Computed values

r2SCAN gives orthorhombic potassium cerium fluoride (KCeF5) (Immm) an EFG V_zz (K) of 2.56 ×10²¹ V/m², an asymmetry parameter η of the K EFG tensor of 0.35, a magnitude of C_Q(K) of 3.74 MHz, a highest K NQR frequency of 1.91 MHz, an EFG V_zz (Ce) of 14.7 ×10²¹ V/m² and an asymmetry parameter η of the Ce EFG tensor of 0.26. r²SCAN+rVV10 gives orthorhombic rubidium lead protactinium sulfide (RbPbPaS4) (Imma) an EFG V_zz (Pa) of 33.4 ×10²¹ V/m² and an asymmetry parameter η of the Pa EFG tensor of 0.47. r2SCAN gives trigonal magnesium cadmium palladium fluoride (MgCdPdF6) (P-31c) an EFG V_zz (Mg) of 0.29 ×10²¹ V/m², an asymmetry parameter η of the Mg EFG tensor of 0.00, a magnitude of C_Q(Mg) of 1.40 MHz, a highest Mg NQR frequency of 0.420 MHz, an EFG V_zz (Cd) of 0.98 ×10²¹ V/m² and an asymmetry parameter η of the Cd EFG tensor of 0.00. r2SCAN predicts that monoclinic titanium palladium germanide (TiPd8Ge2) (C2/m) has an EFG V_zz (Ti) of -2.42 ×10²¹ V/m², an asymmetry parameter η of the Ti EFG tensor of 0.06, a magnitude of C_Q(Ti) of 14.4 MHz, a highest Ti NQR frequency of 3.09 MHz, an EFG V_zz (Ge) of 5.93 ×10²¹ V/m² and an asymmetry parameter η of the Ge EFG tensor of 0.51. r²SCAN+U gives MgTi2(PO4)3 (R-3c) an EFG V_zz (Mg) of -0.96 ×10²¹ V/m², an asymmetry parameter η of the Mg EFG tensor of 0.00, a magnitude of C_Q(Mg) of 4.60 MHz, a highest Mg NQR frequency of 1.38 MHz, an EFG V_zz (Ti) of -4.37 ×10²¹ V/m² and an asymmetry parameter η of the Ti EFG tensor of 0.00. r2SCAN predicts that rhombohedral iridium germanide (Ir2Ge3) (R-3c) has an EFG V_zz (Ge) of 20.8 ×10²¹ V/m², an asymmetry parameter η of the Ge EFG tensor of 0.48, a magnitude of C_Q(Ge) of 98.6 MHz and a highest Ge NQR frequency of 16.1 MHz. r2SCAN gives tetragonal Ti-Pt-Cu compound TiPtCu (I4mm) an EFG V_zz (Ti) of -0.72 ×10²¹ V/m², an asymmetry parameter η of the Ti EFG tensor of 0.00, a magnitude of C_Q(Ti) of 4.30 MHz, a highest Ti NQR frequency of 0.921 MHz, an EFG V_zz (Cu) of -2.05 ×10²¹ V/m² and an asymmetry parameter η of the Cu EFG tensor of 0.00. r2SCAN predicts that BaMgAu2 (Pnma) has an EFG V_zz (Ba) of 1.88 ×10²¹ V/m², an asymmetry parameter η of the Ba EFG tensor of 0.97, a magnitude of C_Q(Ba) of 10.8 MHz, a highest Ba NQR frequency of 6.16 MHz, an EFG V_zz (Mg) of 0.66 ×10²¹ V/m² and an asymmetry parameter η of the Mg EFG tensor of 0.64. r²SCAN+rVV10 gives PbBOF3 (P21/c) an EFG V_zz (Pb) of -8.92 ×10²¹ V/m², an asymmetry parameter η of the Pb EFG tensor of 0.29, an EFG V_zz (B) of -0.99 ×10²¹ V/m², an asymmetry parameter η of the B EFG tensor of 0.75, a magnitude of C_Q(B) of 0.976 MHz and a highest B NQR frequency of 0.532 MHz. r2SCAN gives Nd5Co21B4 (P6/mmm) an EFG V_zz (B) of -0.41 ×10²¹ V/m², an asymmetry parameter η of the B EFG tensor of 0.12, a magnitude of C_Q(B) of 0.400 MHz and a highest B NQR frequency of 0.200 MHz. r²SCAN+rVV10 predicts that NaTlPaCl6 (P-31c) has an EFG V_zz (Cl) of 3.21 ×10²¹ V/m², an asymmetry parameter η of the Cl EFG tensor of 0.71, a magnitude of C_Q(Cl) of 6.35 MHz and a highest Cl NQR frequency of 3.43 MHz. r²SCAN+rVV10 predicts that monoclinic tantalum nickel selenide (TaNi2Se6) (C2/m) has an EFG V_zz (Ni) of 1.98 ×10²¹ V/m², an asymmetry parameter η of the Ni EFG tensor of 0.46, a magnitude of C_Q(Ni) of 7.77 MHz, a highest Ni NQR frequency of 4.02 MHz, an EFG V_zz (Ta) of 12.7 ×10²¹ V/m² and an asymmetry parameter η of the Ta EFG tensor of 0.73.